Relaxed structures from a DFT study of Ge on Ga's site at the As core of the 90° Shockley partial in GaAs (F-43m)

They can include metastable forms and reference structures, such as a clean host or a free molecule. Learned potentials proposed many of the starting structures, and made any amorphous part.

The defect in the dipole's cell (As288Ga287Ge, charge -3), relaxed in r2SCAN:
576
Lattice="19.6274 -19.6999 0.0151 21.968 19.6999 -0.0305 0 0 16.0337" pbc="T T T"
As 20.43 -16.829 0.016
Ga 22.718 -15.996 0.014
As 15.649 -13.582 0.012
As 22.62 -13.539 0.009
Ga 17.971 -12.741 0.013
As 10.974 -10.296 0.016
As 17.953 -10.275 0.009
Ga 20.274 -9.448 0.006
As 20.313 -6.989 0.006
Ga 15.695 -6.156 0
Ga 22.632 -6.156 0.001
Ga 29.498 -6.185 0
Ga 8.6 -6.125 0.015
As 29.559 -3.755 0.001
As 36.223 -3.774 0.011
As 8.51 -3.665 0.018
As 22.747 -3.701 0.003
Ga 3.822 -2.867 0.015
Ga 18.185 -2.879 0.001
Ga 25.067 -2.863 -0.005
As 18.52 -0.433 0.001
As 25.336 -0.414 -0.003
As 38.238 -0.435 0.012
Ge 35.853 0.245 0.005
Ga 1.136 0.414 0.026
As 35.415 2.727 0.001
As 28.1 2.847 0
As 21.13 2.864 -0.004
As 14.354 3.004 -0.01
Ga 30.518 3.6 0.031
Ga 23.465 3.697 -0.001
Ga 37.724 3.65 -0.013
Ga 16.638 3.752 -0.003
As 30.568 6.092 0.015
As 16.708 6.186 -0.003
As 23.578 6.156 -0.005
Ga 32.919 6.894 -0.008
Ga 19.003 6.992 -0.008
Ga 25.91 6.972 0
As 19.025 9.437 -0.009
As 25.945 9.436 -0.006
Ga 14.432 10.23 0.007
Ga 21.323 10.263 -0.012
Ga 28.273 10.255 0.002
As 14.404 12.66 0.03
As 21.288 12.715 -0.016
As 28.25 12.722 -0.01
Ga 16.683 13.492 -0.005
Ga 23.589 13.54 -0.015
As 23.49 15.995 -0.021
Ga 18.842 16.784 -0.009
Ga 31.839 -2.907 0.055
As 32.274 -0.538 0.147
As 3.475 -0.414 0.082
Ga 7.918 0.401 0.058
Ga 13.881 0.622 0.272
Ga 11.641 0.615 1.306
Ga 12.177 -6.064 1.942
As 12.24 -3.578 1.853
As 10.964 2.938 1.896
Ga 8.705 7.033 1.942
As 16.976 -16.829 2.024
Ga 19.276 -15.995 2.021
As 19.162 -13.541 2.015
As 26.048 -13.495 1.988
Ga 14.449 -12.781 2.02
Ga 21.467 -12.718 2.011
As 14.457 -10.289 2.008
As 21.434 -10.263 2.008
As 28.313 -10.237 1.982
Ga 16.788 -9.451 2.016
Ga 30.625 -9.468 1.991
Ga 9.816 -9.413 2.022
Ga 23.737 -9.428 2.006
As 16.833 -6.98 2.02
As 23.766 -6.979 2.004
As 30.622 -7.045 1.99
As 9.83 -6.914 2.013
Ga 19.17 -6.162 2.014
Ga 26.074 -6.161 1.995
As 5.037 -3.669 2.027
As 19.295 -3.702 2.021
As 26.164 -3.712 1.995
Ga 21.633 -2.865 2.01
Ga 28.47 -2.9 1.987
Ga 35.139 -2.873 2.018
Ga 14.681 -2.817 1.98
As 28.723 -0.454 1.958
As 34.706 -0.469 2.022
As 21.907 -0.414 2.021
Ga 17.491 0.404 2.032
Ga 24.244 0.427 2.002
Ga 39.334 0.426 2.017
As 31.684 2.71 2.044
As 4.24 2.875 2.003
As 17.708 2.862 2.001
As 24.603 2.873 2.008
Ga 34.125 3.474 2.025
Ga 20.012 3.692 2.005
Ga 26.98 3.677 2.018
Ga 6.492 3.763 1.962
Ga 13.206 3.829 1.967
As 34.095 6.009 1.988
As 20.125 6.149 1.997
As 27.071 6.147 2.008
As 13.266 6.248 1.994
Ga 29.428 6.934 2.028
Ga 15.573 6.993 2
Ga 22.435 6.982 1.999
As 15.583 9.425 2.004
As 22.474 9.441 1.995
As 29.457 9.426 2.007
Ga 17.874 10.244 1.997
Ga 24.788 10.271 1.997
As 17.842 12.685 1.994
As 24.767 12.732 1.993
Ga 20.124 13.523 1.99
Ga 27.085 13.569 1.997
As 20.029 15.973 1.985
Ga 22.304 16.811 1.983
As 22.013 19.269 1.989
Ga 32.901 -6.201 2.054
As 32.879 -3.773 2.095
Ga 7.355 -2.792 2.065
As 15.201 -0.405 2.06
Ga 31.106 0.251 2.135
Ga 4.668 0.427 2.07
As 7.05 -0.336 2.205
As 11.75 -0.363 3.633
Ga 11.192 -2.755 3.913
Ga 35.987 0.377 3.874
Ga 9.854 3.814 3.926
As 9.846 6.246 3.939
As 20.438 -16.826 4.028
Ga 22.728 -15.995 4.026
As 15.682 -13.544 4.02
As 22.617 -13.542 4.016
Ga 17.997 -12.721 4.02
Ga 24.908 -12.713 4.007
As 10.979 -10.288 4.019
As 17.971 -10.262 4.016
As 24.868 -10.267 4.006
Ga 27.164 -9.458 3.992
Ga 13.298 -9.408 4.003
Ga 20.288 -9.44 4.013
As 20.327 -6.984 4.012
As 27.166 -7.028 3.999
As 13.32 -6.914 3.983
Ga 29.476 -6.293 3.991
Ga 22.642 -6.15 4.008
Ga 15.675 -6.12 4.022
Ga 8.678 -6.011 4.024
As 29.477 -3.886 3.978
As 36.266 -3.76 4.001
As 15.77 -3.652 4.033
As 22.761 -3.698 4.009
As 8.706 -3.5 4.032
Ga 3.8 -2.876 4.021
Ga 18.152 -2.858 4.024
Ga 25.081 -2.87 4.001
As 3.472 -0.419 4.024
As 25.34 -0.42 4.004
As 38.299 -0.437 4.023
Ga 1.156 0.42 4.011
Ga 14.047 0.395 4.047
Ga 27.667 0.375 3.958
As 28.142 2.817 4.02
As 35.454 2.814 4.01
As 14.276 2.872 3.955
As 21.135 2.868 4.012
As 7.572 3.005 3.993
Ga 16.573 3.68 3.998
Ga 23.469 3.704 4.009
Ga 37.748 3.697 3.995
As 16.679 6.134 3.999
As 30.593 6.062 4.04
As 23.586 6.167 4.004
Ga 32.936 6.907 3.992
Ga 12.137 7.037 3.996
Ga 18.979 6.959 3.999
Ga 25.919 6.993 4.004
As 19.014 9.409 3.995
As 12.132 9.462 3.998
As 25.967 9.463 4
Ga 14.441 10.229 4.006
Ga 21.311 10.249 3.998
Ga 28.301 10.3 4
As 14.425 12.656 4.016
As 21.283 12.702 3.994
As 28.309 12.786 3.996
Ga 16.701 13.501 3.999
Ga 23.581 13.532 3.995
As 23.476 15.986 3.991
Ga 18.89 16.804 3.997
Ga 31.714 -3.018 4.115
As 18.488 -0.412 4.09
Ga 20.829 0.417 4.05
Ga 30.587 3.552 4.061
Ga 8.079 0.617 4.292
As 31.235 -0.622 4.538
Ga 10.314 0.607 5.33
As 28.945 -0.583 5.799
As 34.912 -0.469 5.864
As 10.937 2.933 5.907
As 16.973 -16.829 6.037
Ga 19.273 -15.997 6.036
As 19.165 -13.539 6.028
As 26.043 -13.495 6.027
Ga 14.5 -12.718 6.021
Ga 21.469 -12.719 6.025
As 21.435 -10.262 6.02
As 14.481 -10.245 6.007
As 28.312 -10.244 5.997
Ga 30.615 -9.455 6.019
Ga 9.818 -9.411 6.022
Ga 16.811 -9.432 6.018
Ga 23.737 -9.43 6.01
As 16.852 -6.971 6.012
As 23.766 -6.982 6.013
As 30.613 -7.03 6.019
As 9.829 -6.914 6.026
Ga 32.918 -6.267 6.039
Ga 19.187 -6.156 6.017
Ga 26.075 -6.176 6.007
Ga 12.174 -6.063 6.007
As 5.011 -3.697 6.018
As 19.314 -3.701 6.014
As 26.157 -3.732 6.009
As 12.226 -3.573 6.006
Ga 28.466 -2.973 5.971
Ga 21.654 -2.866 6.016
Ga 35.114 -2.931 5.983
Ga 7.316 -2.814 6.017
As 21.971 -0.418 6.029
Ga 24.298 0.429 6.022
Ga 39.377 0.425 6.014
As 4.232 2.88 6.022
As 17.681 2.861 6.011
As 24.614 2.879 6.01
Ga 13.227 3.725 5.969
Ga 19.998 3.685 6.008
Ga 26.983 3.688 5.995
Ga 34.248 3.659 6.018
Ga 6.495 3.764 6.023
As 20.116 6.145 6.006
As 34.152 6.131 6.004
As 13.252 6.175 5.987
As 27.073 6.157 6.005
Ga 8.708 7.019 5.962
Ga 15.554 6.965 5.999
Ga 22.428 6.977 6.003
Ga 29.425 6.957 6.014
As 15.578 9.403 6.003
As 22.469 9.435 6.002
As 29.455 9.441 6.005
Ga 17.873 10.224 5.998
Ga 24.783 10.261 6.001
As 17.853 12.665 5.989
As 24.757 12.719 5.998
Ga 20.132 13.521 6.001
Ga 27.072 13.549 5.993
As 20.045 15.972 5.999
Ga 22.318 16.82 6.004
As 22.074 19.284 6.017
As 32.891 -3.844 6.068
Ga 14.635 -2.787 6.06
As 6.764 -0.401 6.097
Ga 4.486 0.417 6.066
Ga 17.302 0.416 6.083
As 31.919 2.788 6.079
As 14.911 -0.334 6.203
Ga 32.638 0.388 6.25
As 10.204 -0.388 7.637
Ga 10.817 -2.778 7.914
Ga 27.908 0.404 7.923
Ga 35.95 0.359 7.883
Ga 9.869 3.782 7.928
As 20.434 -16.826 8.048
Ga 22.721 -15.992 8.04
As 15.674 -13.545 8.032
As 22.624 -13.534 8.031
Ga 17.991 -12.719 8.034
Ga 24.905 -12.667 8.019
As 10.98 -10.267 8.033
As 17.967 -10.256 8.028
As 24.882 -10.225 8.017
Ga 13.31 -9.429 8.016
Ga 20.287 -9.435 8.025
Ga 27.187 -9.415 8.002
As 13.353 -6.952 7.992
As 20.328 -6.977 8.025
As 27.213 -6.971 8.012
Ga 29.522 -6.172 8.024
Ga 8.601 -6.124 8.033
Ga 15.7 -6.147 8.02
Ga 22.648 -6.146 8.021
As 36.256 -3.8 7.974
As 8.51 -3.665 8.037
As 15.828 -3.689 8.015
As 22.774 -3.689 8.022
As 29.582 -3.724 8.014
Ga 3.828 -2.867 8.041
Ga 18.188 -2.873 8.022
Ga 25.103 -2.854 8.013
As 18.522 -0.428 8.022
As 25.494 -0.414 7.965
As 38.264 -0.442 7.993
Ga 20.847 0.416 8.013
As 35.44 2.803 8.018
As 7.628 2.884 8.003
As 21.13 2.868 8.012
As 28.181 2.855 7.974
As 14.351 3.004 8.006
Ga 30.6 3.603 8.037
Ga 23.464 3.703 8.007
Ga 37.744 3.69 8.017
Ga 16.633 3.754 8.014
As 30.596 6.098 8.008
As 9.838 6.217 7.962
As 16.705 6.188 8.01
As 23.576 6.161 8.009
Ga 32.937 6.937 8.008
Ga 12.134 7.002 7.989
Ga 19 6.992 8.01
Ga 25.909 6.977 8.007
As 12.13 9.432 7.999
As 19.024 9.436 8.009
As 25.945 9.439 8.007
Ga 14.439 10.201 8.009
Ga 21.323 10.262 8.008
Ga 28.273 10.262 8.009
As 14.424 12.625 8.022
As 21.292 12.712 8.008
As 28.249 12.727 8.004
Ga 16.702 13.466 7.986
Ga 23.592 13.541 8.007
As 23.497 15.994 8.008
Ga 18.872 16.793 7.994
Ga 31.912 -3.017 8.133
As 3.494 -0.414 8.12
Ga 1.165 0.419 8.082
Ga 7.916 0.401 8.079
Ga 13.877 0.622 8.291
As 32.472 -0.625 8.512
Ga 11.638 0.614 9.325
As 34.738 -0.629 9.742
As 12.24 -3.576 9.871
As 10.963 2.937 9.914
As 16.965 -16.836 10.05
Ga 19.266 -15.996 10.049
As 19.16 -13.541 10.038
As 26.046 -13.495 10.008
Ga 14.452 -12.769 10.035
Ga 21.466 -12.715 10.032
As 14.46 -10.28 10.028
As 21.44 -10.259 10.028
As 28.306 -10.239 10.004
Ga 30.611 -9.47 10.017
Ga 9.819 -9.409 10.044
Ga 16.792 -9.446 10.034
Ga 23.743 -9.42 10.025
As 16.838 -6.974 10.038
As 23.781 -6.969 10.023
As 30.606 -7.045 10.027
As 9.831 -6.911 10.034
Ga 19.176 -6.157 10.031
Ga 12.178 -6.061 9.963
Ga 26.092 -6.145 10.017
As 19.306 -3.697 10.036
As 26.2 -3.693 10.016
Ga 35.121 -3.043 9.985
Ga 21.648 -2.859 10.023
Ga 28.519 -2.89 10.032
Ga 14.681 -2.815 9.998
As 21.962 -0.411 10.015
As 28.835 -0.443 9.999
Ga 17.487 0.408 10.048
Ga 24.328 0.42 9.977
Ga 39.278 0.409 10.028
As 4.243 2.874 10.027
As 17.707 2.867 10.018
As 24.62 2.873 9.999
Ga 34.113 3.524 10.014
Ga 20.011 3.697 10.019
Ga 26.993 3.671 9.995
Ga 6.493 3.763 9.983
Ga 13.205 3.827 9.984
As 34.092 6.042 10.007
As 27.078 6.144 10.001
As 13.266 6.245 10.012
As 20.123 6.154 10.015
Ga 8.702 7.03 9.963
Ga 15.573 6.988 10.017
Ga 22.434 6.984 10.015
Ga 29.428 6.951 10.015
As 15.583 9.419 10.02
As 22.473 9.442 10.015
As 29.457 9.437 10.01
Ga 17.872 10.243 10.013
Ga 24.788 10.269 10.014
As 17.837 12.685 10.01
As 24.767 12.73 10.014
Ga 20.12 13.522 10.008
Ga 27.085 13.566 10.017
As 20.021 15.97 10.003
Ga 22.295 16.813 10.005
As 21.978 19.27 10.019
Ga 32.917 -6.327 10.062
As 32.893 -3.931 10.131
As 5.038 -3.672 10.052
Ga 7.356 -2.794 10.087
As 15.2 -0.403 10.077
Ga 4.674 0.426 10.105
As 31.673 2.772 10.084
As 7.054 -0.337 10.231
Ga 31.148 0.337 10.298
As 11.751 -0.363 11.651
Ga 11.193 -2.755 11.932
Ga 9.856 3.812 11.944
As 20.439 -16.829 12.046
Ga 22.729 -15.991 12.046
As 15.646 -13.585 12.037
As 22.62 -13.538 12.036
Ga 17.969 -12.744 12.038
Ga 24.911 -12.701 12.027
As 10.978 -10.296 12.044
As 17.958 -10.28 12.033
As 24.878 -10.251 12.026
Ga 13.294 -9.414 12.026
Ga 20.279 -9.449 12.031
Ga 27.176 -9.427 12.014
As 20.327 -6.99 12.028
As 27.194 -6.988 12.023
As 13.32 -6.918 12.002
Ga 29.499 -6.198 12.031
Ga 15.674 -6.123 12.04
Ga 22.644 -6.148 12.025
Ga 8.678 -6.013 12.045
As 29.553 -3.767 12.039
As 36.237 -3.769 12.034
As 15.772 -3.654 12.049
As 22.772 -3.694 12.021
Ga 3.792 -2.878 12.042
Ga 18.154 -2.858 12.035
Ga 25.097 -2.859 12.021
As 38.081 -0.452 11.96
As 3.451 -0.422 12.047
As 25.382 -0.41 12.004
Ga 35.633 0.288 12.005
Ga 1.125 0.413 12.036
Ga 20.847 0.414 12.04
Ga 27.718 0.417 11.998
As 35.358 2.759 12.005
As 14.278 2.872 11.972
As 21.142 2.867 12.018
As 28.112 2.86 12.021
As 7.575 3.003 12.011
Ga 37.685 3.647 12.008
Ga 16.575 3.684 12.016
Ga 23.479 3.697 12.011
As 16.678 6.139 12.021
As 30.567 6.119 12.039
As 9.845 6.243 11.957
As 23.591 6.161 12.013
Ga 32.927 6.896 12.026
Ga 12.135 7.033 12.014
Ga 18.978 6.965 12.019
Ga 25.925 6.983 12.01
As 19.009 9.417 12.018
As 12.13 9.456 12.015
As 25.969 9.455 12.012
Ga 14.444 10.203 12.033
Ga 21.308 10.251 12.018
Ga 28.302 10.295 12.016
As 21.274 12.705 12.016
As 28.311 12.781 12.013
Ga 16.687 13.494 12.016
Ga 23.574 13.531 12.014
As 23.466 15.985 12.011
Ga 18.852 16.807 11.997
As 8.707 -3.502 12.051
Ga 31.829 -2.93 12.107
As 18.5 -0.412 12.093
Ga 14.048 0.396 12.064
Ga 30.517 3.641 12.08
As 14.426 12.619 12.054
As 32.28 -0.567 12.194
Ga 8.085 0.616 12.313
Ga 10.318 0.608 13.35
As 10.941 2.933 13.924
As 16.946 -16.846 14.035
Ga 19.256 -16.01 14.043
As 19.15 -13.552 14.042
As 26.044 -13.495 14.043
Ga 14.436 -12.793 14.039
Ga 21.459 -12.724 14.04
As 14.454 -10.299 14.025
As 21.431 -10.266 14.036
As 28.31 -10.244 14.014
Ga 16.785 -9.464 14.034
Ga 30.609 -9.452 14.03
Ga 9.817 -9.418 14.045
Ga 23.735 -9.425 14.026
As 16.839 -6.994 14.028
As 23.768 -6.975 14.03
As 30.608 -7.03 14.036
As 9.83 -6.919 14.045
Ga 19.174 -6.17 14.03
Ga 12.173 -6.067 14.025
Ga 26.077 -6.149 14.026
As 5.011 -3.702 14.033
As 19.306 -3.712 14.025
As 26.175 -3.702 14.031
As 12.228 -3.576 14.023
Ga 21.646 -2.873 14.024
Ga 28.485 -2.884 14.036
Ga 35.11 -2.914 14.043
Ga 7.315 -2.815 14.033
As 21.959 -0.424 14.029
As 28.757 -0.446 14.013
Ga 24.28 0.427 14.011
Ga 39.23 0.397 13.968
As 4.236 2.879 14.036
As 17.687 2.86 14.026
As 24.6 2.876 14.024
Ga 34.069 3.45 14.027
Ga 13.23 3.725 13.986
Ga 20.006 3.682 14.02
Ga 26.962 3.693 14.028
Ga 6.497 3.765 14.038
As 34.086 5.994 14.03
As 20.12 6.143 14.021
As 13.255 6.174 14.003
As 27.066 6.159 14.025
Ga 8.707 7.02 13.976
Ga 15.555 6.968 14.026
Ga 22.434 6.971 14.018
Ga 29.414 6.964 14.043
As 15.575 9.406 14.04
As 22.47 9.43 14.018
As 29.451 9.445 14.028
Ga 17.866 10.238 14.022
Ga 24.786 10.253 14.017
As 17.832 12.682 14.022
As 24.757 12.713 14.013
Ga 20.113 13.53 14.018
Ga 27.072 13.543 14.011
As 20.011 15.985 14.012
Ga 22.29 16.821 14.014
As 21.975 19.28 14.011
Ga 32.907 -6.259 14.063
As 32.888 -3.859 14.094
Ga 14.636 -2.788 14.075
As 34.608 -0.518 14.078
As 6.764 -0.402 14.112
Ga 4.486 0.415 14.076
Ga 17.311 0.415 14.091
As 31.639 2.704 14.067
As 14.918 -0.335 14.217
Ga 31.135 0.205 14.167
As 10.207 -0.388 15.653
Ga 10.819 -2.779 15.93
Ga 9.871 3.784 15.943
Ga 24.9 -12.673 16.034
As 24.874 -10.232 16.032
Ga 13.3 -9.447 16.03
Ga 27.177 -9.423 16.017
As 13.349 -6.966 16.007
As 27.195 -6.985 16.026
As 15.825 -3.696 16.029
Ga 20.843 0.413 16.022
Ga 27.668 0.407 15.993
As 7.63 2.884 16.017
As 9.84 6.218 15.976
Ga 12.137 7.003 16.003
As 12.133 9.432 16.007
